Computed values

| formula | symmetry | method | elastic Debye temperature [K] |
|---|---|---|---|
| ordered InP0.5Sb0.5 | Pmn21, orthorhombic | DFT-PBEsol | 228.1 |
| Ti2Ga3N5 | Imm2 | DFT-PBEsol | 559.6 |
| WGe5C6 | C222, orthorhombic | DFT-PBEsol | 558.4 |
| ordered Ba0.25Sr0.75Sn0.25Ge0.75 | Pmm2, orthorhombic | DFT-PBEsol | 232.0 |
| Ir2PtCuAl4 | C222, orthorhombic | DFT-PBEsol | 398.5 |
| KLiCdS2 | P3m1, trigonal | DFT-PBEsol | 295.1 |
| Ti2MoPd3Ge3 | Amm2, orthorhombic | DFT-PBEsol | 397.4 |
| TaW5 | Cmmm, orthorhombic | HISS | 382.6 |
| NiAsTe | Pmn21, orthorhombic | hybrid DFT (HSE06) | 306.2 |
| Zn4InHg3Al4 | I4mm | DFT-PBEsol | 161.8 |
| ordered Zn0.75Hg0.25S0.75Se0.25 | Amm2, orthorhombic | MACE-MPA-0 (machine-learned potential) | 258.3 |
| Fr2AgYBr2Cl4 | I4/mmm | DFT-PBEsol | 146.2 |
| K2H2Te | C2/c, monoclinic | DFT-PBEsol | 158.9 |
| LaZr3N4 | Cmmm, orthorhombic | DFT-PBEsol | 595.2 |
| AgTlTe | Pnma, orthorhombic | DFT-PBEsol | 128.6 |
| ordered AuAlS0.5Se1.5 | C2, monoclinic | DFT-PBEsol | 170.5 |